First-principles data

pyrite-type nickel disulfide (Pa-3), (110) facet, 3.9 Å film / PBEsol / specific surface energy: 0.74 J m-2
W5Mo (Cmmm), (010) surface, 9.0 Å film / PBE / specific surface energy: 3.16 J m-2
Mn2FeGe (Ama2), (100) surface, 8.2 Å film / PBEsol / specific surface energy: 2.17 J m-2
rhombohedral Pb2SSe (R-3m), (11-20) facet, 8.6 Å film / SevenNet-l3i5 (machine-learned potential) / specific surface energy: 0.22 J m-2
anatase hafnia (I4_1/amd), (001) facet, 5.2 Å film / PBEsol / specific surface energy: 1.36 J m-2
cubic nickel monosulfide (Fm-3m), (001) facet, 4.7 Å film / PBE (remark: doubtful: it includes the strain energy of another functional's geometry) / specific surface energy: 0.14 J m-2
Zn5S3SeTe (Imm2), (100) surface, 4.0 Å film / PET-MAD-S 1.6+D3(BJ) (machine-learned potential) / specific surface energy: 0.50 J m-2
monoclinic HZO (Pc), (010) facet, 15.9 Å film / SevenNet-0 (machine-learned potential) / specific surface energy: 1.04 J m-2
trigonal lutetium trifluoride (P-3m1), (11-20) facet, 7.7 Å film / PW91 (remark: doubtful: it includes the strain energy of another functional's geometry) / specific surface energy: 0.46 J m-2
orthorhombic TaNiB2 (Pnma), (001) facet, 8.1 Å film / PBEsol / specific surface energy: 3.34 J m-2
orthorhombic K3Na2Cl5 (Immm), (100) facet, 6.2 Å film / PET-OMat-S+D3(BJ) (machine-learned potential) / specific surface energy: 0.41 J m-2
orthorhombic HfTiSi4 (Amm2), (010) facet, 7.2 Å film / PBEsol (remark: doubtful: it includes the strain energy of another functional's geometry) / specific surface energy: 2.18 J m-2
GaSe (P63/mmc), (10-10) surface, 9.8 Å film / revPBE+D3(BJ) (remark: doubtful: it includes the strain energy of another functional's geometry) / specific surface energy: 0.70 J m-2
alpha-cobalt (P6_3/mmc), (0001) facet, 5.9 Å film / EAM (force field) / specific surface energy: 2.42 J m-2 [observed: Co (β (HCP), P63/mmc): mean surface energy = 2.1 J/m²]
rock salt titanium monocarbide, (110) facet, 9.2 Å film / PET-OMat-S (machine-learned potential) / specific surface energy: 3.34 J m-2 [observed: TiC (Fm-3m): mean surface energy = 1.19 J/m² (face)]
matlockite-type BaFCl (P4/nmm), (100) surface, 11.1 Å film / PET-MAD-S 1.6 (machine-learned potential) / specific surface energy: 0.52 J m-2